Within r2SCAN+rVV10, the reaction NH3(g) → N(surface) + 3/2 H2(g) on N-adsorbed Si(100) (θ = 1.7 N/nm², clean starting surface: p(2×2), buckled dimers) (surface unit cell of 1.18 nm²) (remark: this method missed its lab check on metals; a rebuilt layer, which a real surface needn't reach) is found to have a coverage-averaged reaction energy, 0 → this coverage of -0.28 eV. The reaction Br(g) → Br(surface) on initially bare ZrN(100), after adsorbing 14.3 Br per nm² (0.84 nm² cell) was studied in rev-vdW-DF2//r2SCAN+rVV10 (remark: not checked against measurements; a rebuilt layer, which a real surface needn't reach; its electronic state is in doubt), where its coverage-averaged reaction energy, 0 → this coverage equals -2.93 eV.